{"formula": "SnO₂", "case": "two-dimensional (2D) nanosheet", "xc": "LDA", "electron affinity (EA) [eV]": 5.93}
{"formula": "Ru3Ir2Co", "sg": "P-3m1", "case": "(10-10) surface, 9.2 Å film", "xc": "BEEF-vdW", "remark": "doubtful", "vacuum work function [eV]": 5.03}
{"formula": "LaPdZnGe₂ (100) surface", "sg": "I4̄m2", "case": "film 8.4 angstroms in thickness", "xc": "r2SCAN", "vacuum work function [eV]": 3.85}
{"formula": "HgZnSe2", "sg": "P-4m2", "case": "Cl substituting for Se, 1 in 16", "xc": "SOGGA11", "calculated largest gap near EF [eV]": 0.914, "calculated occupied-unoccupied gap [eV]": 0.000}
{"formula": "Cs₂ZnSnTe₄ (100) surface", "sg": "I4̄2m", "case": "film 9.0 angstroms in thickness", "xc": "r2SCAN+SOC", "ionization potential (IP) [eV]": 5.22}
{"formula": "Ag₂HgGeS₃Se (010) surface", "sg": "Cm", "case": "film 7.9 angstroms in thickness", "xc": "r2SCAN", "ionization potential (IP) [eV]": 6.34}
{"formula": "Zr₃IrGa₅", "sg": "P31m", "xc": "r2SCAN", "lattice parameter along the a axis [Å]": 6.671, "length of lattice vector c [Å]": 4.045}
{"formula": "Hf₃S₄Se₂", "case": "two-dimensional (2D) nanosheet", "xc": "HISS", "remark": "doubtful", "ionization potential (IP) [eV]": 7.02}
{"formula": "FeCo₄Ge", "sg": "C2/m", "xc": "r2SCAN", "net magnetic moment μ [μB/atom]": 1.45}
{"formula": "TaRhAl₂", "sg": "P4/mmm", "xc": "WC", "density of states within about 0.2 eV of the Fermi energy [states/eV per atom]": 0.330}
{"formula": "Ba₂Pd₆AlSb", "sg": "R3̄m", "xc": "SevenNet-0 (machine-learned potential)", "V/N [Å^3/atom]": 24.0}
{"formula": "NiCuSn4", "sg": "P4/mmm", "xc": "r2SCAN+SOC", "density of states within about 0.4 eV of the Fermi energy [states/eV per atom]": 0.380}
{"formula": "Cs₄H₃Br", "sg": "Pmmm", "xc": "HSEsol", "remark": "doubtful", "direction-averaged hole mass mh (harmonic mean) [mₑ]": 0.915}
{"formula": "Ru₃Pt₅Al₈", "sg": "Pm3̄m", "xc": "PBEsol", "k at 193 nm": 1.833}
{"formula": "YNi₄GaAl₂ (101̄0) surface", "sg": "R3̄m", "case": "film 5.8 angstroms in thickness", "xc": "HSE06", "calculated band gap [eV]": 0.00}
{"formula": "EuBrI", "sg": "Pnma", "case": "Va_I×, calculated in a cell of 24 atoms", "xc": "MVS", "total spin moment per cell [Bohr magnetons]": 55, "max. atomic spin moment ms [Bohr magnetons]": 6.666}